Computed values

Formula & Space group & System & Functional & Remark & Result \\
\hline
trimolybdenum silicide & Pm-3n & vacancy-mediated migration of vanadium, Mo-site substitutional–vacancy pair, vacancy also on the Mo site & PBEsol on r2SCAN geometries & the same calculation in r2SCAN missed its lab check & activation energy of diffusion at a fixed vacancy concentration 3.01 eV \\
hafnia & Pca2_1 & titanium-hydrogen pair (Ti_Hf–H_i), charge -2, spin 1/2, about C1 symmetry, nucleus: Hf with 7 O at 2.05 to 2.29 Å, 3.39 Å from the atom with the most spin & DFT-HSE06 & hardly checked against measurements for such a metal; the electron may be partly the host's own; the isotropic part lacks core polarization & ¹⁷⁷Hf principal hyperfine coupling constant (smallest in magnitude) 5.35 MHz; intermediate-magnitude principal value of the ¹⁷⁷Hf hyperfine tensor 5.71 MHz; principal component of A(¹⁷⁷Hf) with the largest absolute value 6.20 MHz \\
a single Mg adatom on bare θ-TaN(0001), ending in Ta & - & unreacted with the surface & RPBE & the same calculation in r2SCAN+rVV10 missed its lab check & adatom adsorption energy vs. free atom, sign chosen so that positive means bound 1.93 eV \\
rhombohedral LAO & - & platinum atom occupying a lanthanum lattice site & DFT-HSE06 & - & PL band width W(300 K) for electron capture by the 0 state 0.76 eV \\
near-interface Si_C defect in Al2O3/4H-SiC(0001) & - & site bonded to 1 O + 3 Si, 0.5 Å into 4H-SiC from interface 2 on its C face (000-1) against Al2O3 & DFT-r2SCAN & one site in one model; not converged with the cell's size; the same calculation in HSE06 missed its lab check & effective electron correlation energy, U_eff, of the defect in charge state +1 0.39 eV \\
the reaction AlH(CH3)2Cl* + RuCl3* → Al(CH3)2Cl* + RuHCl3* on Al/Ru-terminated RuAl(110) & - & - & rev-vdW-DF2 & this method missed its lab check; an earlier saddle may be higher; the top lies below the separated reactants or products & activation energy relative to the separately adsorbed reactants -0.11 eV \\
gaseous Co(NH2)(iPr-amd) & - & name: amido(N,N'-diisopropylacetamidinato)cobalt & B2GP-PLYP-D3(BJ)//ωB97X-D3(BJ) & not checked against measurements; not a one-electron transition, so may not be a spectrum's first strong band & vertical IP 7.46 eV \\
a shorted capacitor of polar (Pca21) HfO2 (111) between V(111) electrodes & - & 6 cation planes thick, bcc V strained to fit the film, abrupt single-domain model, polarization counted from cubic fluorite & PBEsol on r2SCAN+rVV10 geometries & the same calculation in HSE06 missed its lab check; an electrode reconstructed & n-type SBH (polarization away from the interface) 1.12 eV; φBn at the interface where P points from the film into the electrode 1.27 eV; hole injection barrier at the electrode from which the polarization points away 3.24 eV; φBp at the interface where P points from the film into the electrode 3.09 eV \\
α-cristobalite SiO2(101) with a single-silanol density of 4.9 nm⁻² & - & band of the O-H stretch of OH bonded to Si (one mode per cell) at the reacting site after the step Sn-O-H* + HfCl4 → Sn-O-HfCl3* + HCl (earlier: SnCl4 binds at O-H and loses Cl as HCl, then H2O replaces the grafted group's Cl with OH, releasing HCl (three times)), in-plane cell area of 1.6 nm² & rev-vdW-DF2 & the product may have lower forms & mean internuclear distance r of the bonds taking part in the stretch 0.973 angstrom \\
α-aluminum oxide & R-3c & magnesium-vacancy pair (Mg_Al–V_O), μ_tot(q = +1) = 0 μB, μ_tot(q = 0) = 1 μB & DFT-r2SCAN & such values missed their lab check & E_rel (q = +1, from the q = 0 geometry) 1.54 eV; SHR in charge state +1, from the geometry of charge state 0 25; effective phonon energy ħΩ in charge state +1, along the +1/0 configuration coordinate 55 meV; E_rel (q = 0, from the q = +1 geometry) 1.55 eV; SHR in charge state 0, from the geometry of charge state +1 24; effective phonon energy ħΩ in charge state 0, along the +1/0 configuration coordinate 56 meV \\
wurtzite GaN & P63mc & Ca on Ga's site next to Li on Ga's site, charge -2, spin 1/2, about Cs symmetry, nucleus: Ga with 4 N at 1.90 to 1.96 Å, 1.9 Å from the atom with the most spin, mean of 2 alike & PBEsol on HSE06 geometries & - & ⁶⁹Ga nuclear quadrupole coupling eQV_zz/h -11.0 MHz; N↑ − N↓ in the atom's Voronoi cell -0.002 electrons \\
titanium mononitride & Fm-3m & added Sb atom, on a N site, having kicked out the N atom & DFT-r2SCAN & - & Bader charge on Sb -0.88 e; Sb site moment, m(Sb) 0 μ_B; defect relaxation volume 32.8 Å3; shortest Sb-Ti interatomic distance 2.42 angstrom; shortest Sb-N interatomic distance 2.84 angstrom \\